2H-tungsten disulfide, interstitial Au (Auᵢ)
functional: DD-RSH-CAM
d_min(Au–S), q = +1: 2.20 Å